- amorphous Ni2Si (a-Ni2Si), melt-quenched, collinear FM starting moments, without lattice vibrations: PBEsol + Kubo-Greenwood (remark: this method missed its lab check on glasses; a learned potential made the glass) residual resistivity of one spin channel alone (spin parallel to the starting moments) 250 μΩ cm, residual resistivity of one spin channel alone (spin antiparallel to the starting moments) 250 μΩ cm